First-principles data

PBEsol gives Co₃NiIn₁₂ in No. 38 (under 6 GPa pressure) a density of states within about 0.4 eV of the Fermi level of 0.390 states/eV per atom.